Hf1 N2 Sn1 (R3m) by HSE06 → net spin moment 0.00 μB per atom